Calculated properties

[r2SCAN+rVV10] bare Ru(0001), (1-ethyl-1,4-cyclohexadiene)(ethylbenzene)ruthenium adsorbed on a full inhibitor layer of acetylacetone (enol) (bound by Hacac → C5H7O2* + ½ H2; 2.5 per nm²), less one molecule per cell,, 1.57 nm² cell: minimum H(molecule)–Ru(surface) distance = 2.56 Å, Ru height of the precursor above the pristine layer's top heavy atom = 2.4 Å, net Bader charge on the adsorbed molecule = 0.02 e